- rutile GeO2 in P42/mnm: DD-r²SCANH with spin-orbit coupling DD-r²SCANH E$_{g}$(min. direct) − E$_{g}$(fundamental) 0.00 eV